{"formula": "Lu2BiSbO6", "sg": "R3", "xc": "DFT-PBEsol", "volume [Å³/atom]": 15.3}
{"formula": "Al2Ga2Cd3ZnCa2", "sg": "C2, no. 5", "xc": "DFT (LDA)", "density of states within about 0.2 eV of the Fermi level [states/eV per atom]": 0.345}